First-principles data

MgHo2Ge2 (space group P4/mbm)
functional: DFT (r2SCAN)
ħω_p (intraband, unscreened): 2.77 eV
lowest bare plasma energy over all polarisations: 2.42 eV
energy of the lowest-lying plasmon: 15.02 eV
solar energy absorption of an opaque layer: 53 %
visible light transmission (VLT) through a 10 nm film: 22 %
width of the photon-energy range with hyperbolic dispersion: 0.00 eV